| Formula | Space group | System | Theory | Remark | Result |
|---|---|---|---|---|---|
| KBaRu2O6 | Pmmm | - | PBEsol | - | D(E) averaged from about 0.2 eV below to about 0.2 eV above E$_{F}$ 0.728 states/eV per atom; DOS spin polarization near E$_{F}$ 25.38 %; G$_{VRH}$ 81.38 GPa; Hill-averaged Young's modulus 212.1 GPa; max. atomic spin moment m$_{s}$ 0.613 Bohr magnetons; Hill-averaged Poisson ratio 0.303 |
| Y2Rh2Sb | Immm | - | HISS+SOC | - | D(E) averaged from about 0.2 eV below to about 0.2 eV above E$_{F}$ 0.265 states/eV per atom |
| Ba$_{3}$RhO$_{6}$ | C2/m, No. 12 | - | PBEsol+SOC | not the ground state | D(E) averaged from about 0.2 eV below to about 0.2 eV above E$_{F}$ 0.360 states/eV per atom; max. atomic spin moment m$_{s}$ 1.398 Bohr magnetons; largest magnitude of the atomic orbital moment μ$_{L}$ 0.008 Bohr magnetons |
| Ba$_{2}$Mn$_{3}$As$_{2}$O$_{2}$ | I$\bar{4}$m2, No. 119 | - | SOGGA | - | D(E) averaged from about 0.2 eV below to about 0.2 eV above E$_{F}$ 0.423 states/eV per atom; DOS spin polarization near E$_{F}$ -39.77 %; max. atomic spin moment m$_{s}$ 3.859 Bohr magnetons |
| hcp aluminum | - | -0.8% strain applied along the [0001] axis | GW (G0W0 from PBEsol) | doubtful: the k-mesh, or the interpolation on it, may be too coarse | D(E) averaged from about 0.2 eV below to about 0.2 eV above E$_{F}$ 0.406 states/eV per atom |
| LaAg | Cmcm, No. 63 | - | HSE06 | - | D(E) averaged from about 0.2 eV below to about 0.2 eV above E$_{F}$ 0.718 states/eV per atom; mean magnitude of the group velocity on the Fermi surface 3.135 10⁵ m/s |
| Co$_{2}$AgAl | P3m1, No. 156 | +2% strain applied along the [1$\bar{1}$00] axis | rMS-RPBEl | - | D(E) averaged from about 0.2 eV below to about 0.2 eV above E$_{F}$ 0.570 states/eV per atom; mean magnitude of the group velocity on the Fermi surface 3.493 10⁵ m/s; DOS spin polarization near E$_{F}$ -41.33 %; max. atomic spin moment m$_{s}$ 1.952 Bohr magnetons |
| ScMn$_{2}$Si$_{2}$ | I4/mmm, No. 139 | - | HSE06 | - | D(E) averaged from about 0.2 eV below to about 0.2 eV above E$_{F}$ 0.242 states/eV per atom; DOS spin polarization near E$_{F}$ -23.73 %; max. atomic spin moment m$_{s}$ 3.996 Bohr magnetons |